DFT-PBEsol predicts that BaSrNiVO6 [F-43m] has an E_f of -2.29 eV atom⁻¹.
DFT-r2SCAN gives Ba2LuBiO6 [R-3] an E_f of -2.71 eV atom⁻¹.
DFT-HSE06 predicts that RbZn4As3 [P4/mmm] has an E_f of -0.39 eV atom⁻¹.
DFT-PBEsol predicts that Ag2HgBr2I2 [P1] has an E_f of -0.45 eV atom⁻¹.
MACE-MPA-0 (machine-learned potential) predicts that CoPd2Ni9 [P4/mmm] has an E_f of 0.02 eV atom⁻¹.
DFT-r2SCAN predicts that PtPd2Te3Se3 [P3m1] has an E_f of -0.36 eV atom⁻¹.
DFT-r2SCAN gives Ga4NP2As [Pm] an E_f of -0.37 eV atom⁻¹.
DFT (LDA) gives Nb2FeIr [P4/mmm] (remark: doubtful: it includes the strain energy of another functional's geometry) an E_f of -0.21 eV atom⁻¹.